{"formula": "NaCaBe2(BO3)2F", "sg": "#9", "xc": "DFT (r2SCAN)", "refractive indices for light polarised (at θ = 1° from z and φ = 0° from x)": 1.547, "refractive indices for light polarised (at θ = 89° from z and φ = 180° from x)": 1.622, "refractive indices for light polarised (along b)": 1.625}